| formula | space group | method | DOS effective mass m$_d$* of the conduction band [m0] | effective density of states for electrons at T = 300 K [per cm³] | gap to the next-higher conduction band [eV] | hole effective mass m$_h$* [m0] | hole density-of-states effective mass [m0] | effective DOS N$_v$ (T = 300 K) [per cm³] |
|---|---|---|---|---|---|---|---|---|
| C13H8ClF2NO | P-1 | r2SCAN+rVV10 | 8.8 | 6.6e+20 | 0.08 | 3.5 | 3.5 | 1.7e+20 |